Computed values

compound & system & functional & remark & result \\
\hline
adsorbate-free TiN(100) & ordered monolayer of the carboxylic acid C5H10O2 (R-COOH → RCOO* + ½ H2, R = butyl), 1-molecule cell, 3.74 molecules/nm² & BEEF-vdW on rev-vdW-DF2 geometries & this kind of calculation missed its lab check; such changes were mostly too negative & work function change upon coating 0.28 eV \\
bare Cu2O(111) & ordered monolayer of the phosphonic acid C11H23O3P (R-PO(OH)2 → RPO3H* + H*, R = undec-10-enyl, H* on a surface anion), 4.84 molecules per nm², 3 per cell & r2SCAN+rVV10 on rev-vdW-DF2 geometries & this kind of calculation missed its lab check; such changes were mostly too negative; a non-stoichiometric surface may be more stable; not every molecule is bonded to the surface; protons moved, so the layer isn't quite the equation's product; includes a rearrangement of the surface & work function shift relative to the uncoated surface, from the vacuum potential step in the absence of band bending -0.78 eV \\
clean Cu(100) & ordered monolayer of the thiol C11H24S (R-SH → RS* + ½ H2, R = undecyl), 1-molecule cell, 3.94 molecules/nm² & r2SCAN+rVV10 on rev-vdW-DF2 geometries & this kind of calculation missed its lab check; without the metal adatoms that real thiolates bind; such changes were mostly too negative & work function change upon coating -1.56 eV \\
clean W(110) & ordered monolayer of the alkyne C8H6 (R-C≡CH → RCC* + ½ H2, R = phenyl), 2-molecule cell, 4.04 molecules/nm² & r2SCAN+rVV10 on rev-vdW-DF2 geometries & this kind of calculation missed its lab check; such changes were mostly too negative & work function change upon coating -1.16 eV \\
clean Mo(110) & ordered monolayer of the sulfonic acid C18H38O3S (R-SO3H → RSO3* + ½ H2, R = octadecyl), 1-molecule cell, 4.77 molecules/nm² & rev-vdW-DF2 & this kind of calculation missed its lab check; such changes were mostly too negative & work function change upon coating -3.07 eV \\
bare α-Al2O3(0001) & ordered monolayer of the sulfonic acid C8H18O3S (R-SO3H → RSO3* + H*, R = octyl, H* on a surface anion), 5.11 molecules per nm², 1 per cell & optB88-vdW on rev-vdW-DF2 geometries & this kind of calculation missed its lab check; such changes were mostly too negative & work function shift relative to the uncoated surface, from the vacuum potential step in the absence of band bending -2.10 eV \\
bare monoclinic HfO2(-111) & ordered monolayer of the alcohol C10H5F17O (R-OH → RO* + H*, R = 1H,1H,2H,2H-perfluorodecyl, H* on a surface anion), 2.29 molecules per nm², 1 per cell & rev-vdW-DF2 & this kind of calculation missed its lab check; such changes were mostly too negative & work function shift relative to the uncoated surface, from the vacuum potential step in the absence of band bending -1.22 eV \\
bare Co(0001) & ordered monolayer of the phosphonic acid C2H7O3P (R-PO(OH)2 → RPO3H* + ½ H2, R = ethyl), 4.76 molecules per nm², 1 per cell & BEEF-vdW on rev-vdW-DF2 geometries & this kind of calculation missed its lab check; such changes were mostly too negative & work function change upon coating -1.50 eV \\
hydrogen-terminated silicon (111) surface with a single hydrogen atom on every outermost silicon atom & ordered monolayer of the alkene C14H25F3 (Si-H* + R-CH=CH2 → Si-CH2CH2R*, R = 12,12,12-trifluorododecyl), 2-molecule cell, 3.13 molecules/nm² & r2SCAN+rVV10 on rev-vdW-DF2 geometries & this kind of calculation missed its lab check; such changes were mostly too negative & work function shift relative to the uncoated surface, from the vacuum potential step in the absence of band bending -0.09 eV \\
bare Ru(0001) & ordered monolayer of the phosphonic acid C11H26NO3P (R-PO(OH)2 → RPO3H* + ½ H2, R = 11-aminoundecyl), 3.17 molecules per nm², 1 per cell & r2SCAN+rVV10 on rev-vdW-DF2 geometries & this kind of calculation missed its lab check; such changes were mostly too negative & work function change upon coating -2.63 eV \\
bare rutile TiO2(110) & ordered monolayer of the thiol C18H38S (R-SH → RS* + H*, R = octadecyl, H* on a surface anion), 2-molecule cell, 3.49 molecules/nm² & BEEF-vdW on rev-vdW-DF2 geometries & this kind of calculation missed its lab check; sensitive to the slab's thickness; such changes were mostly too negative; protons moved, so the layer isn't quite the equation's product & work function shift relative to the uncoated surface, from the vacuum potential step in the absence of band bending -1.09 eV \\
unmodified WO₃(001) in the monoclinic phase & ordered monolayer of the amine C12H27N (R-NH2 → RNH2*, R = dodecyl), 2-molecule cell, 3.69 molecules/nm² & optB88-vdW on rev-vdW-DF2 geometries & this kind of calculation missed its lab check; such changes were mostly too negative & work function shift relative to the uncoated surface, from the vacuum potential step in the absence of band bending -1.99 eV \\
clean Ir(111) & ordered monolayer of the thiol C12H26S (R-SH → RS* + ½ H2, R = dodecyl), 1-molecule cell, 3.93 molecules/nm² & r2SCAN+rVV10 on rev-vdW-DF2 geometries & this kind of calculation missed its lab check; such changes were mostly too negative & work function change upon coating -1.96 eV \\